When the product-side complex on the gas-phase ligand-exchange pathway from InCl₃ + SiH₂I₂ to InCl₂I + SiH₂ClI (singlet) is calculated with ωB97X-D3(BJ), the entropy difference ΔS vs. free reactants (298 K, 1 bar) is -155.4 J/(mol K), the In···I separation in the additional bonding contact between the reactants is 2.92 Å, the bond order (Mayer) of the additional In···I bonding interaction between the reactants is 0.39 and the net charge of the first reactant fragment from Hirshfeld population analysis is -0.18 e.